Computed values

Compound, System, Functional, Remark, Isotropic ¹¹⁵In HFCC [MHz], ¹¹⁵In A-tensor principal value (smallest by absolute value) [MHz], ¹¹⁵In A-tensor principal value (middle by absolute value) [MHz], ¹¹⁵In A-tensor principal value (largest by absolute value) [MHz]
amorphous In-Zn mixed oxide with a molar In-to-Zn ratio of 5:1, "In atom (neighbours O at 2.04, 2.04 and 2.15 Å; nearest metal Zn at 3.13 Å; 2.71 Å from the defect) with the most spin in its sphere at an O vacancy holding one H (charge 0; as H on metal; the missing O was bonded to 4 In; nearest metals In at 1.8 Å, In at 2.4 Å, In at 2.7 Å, In at 2.7 Å and Zn at 3.4 Å)", HSE06 on r2SCAN geometries, not checked against measurements; a learned potential made the glass; it may ionize in a larger cell; this method's Ga and In couplings were 30 to 70% too small in two measured radicals; the isotropic part lacks core polarization; this form is never the stable one in HSE06, 3611, 3511, 3512, 3811